compound	method	remark	result
RuO2/3C-SiC (110)	r2SCAN	-	interface energy -4.93 J/m²
film of amorphous Zr0.6Ti0.4O2 on MoS2 monolayer	r2SCAN	a learned potential made the glass; this method failed its lab check	insulator density 4.575 g/cm³; relative permittivity of the insulating film at optical frequencies 4.676